Within HSE06 hybrid DFT, oxygen vacancy (V_O) in low-density amorphous InGaZnO4 (ρ = 4.75 g/cm³) (realization no. 7 of the 168-atom cell) (remark: a learned potential made the glass; not checked against measurements) is found to have a long-range migration barrier from the deepest site (charge +2) of 1.64 eV.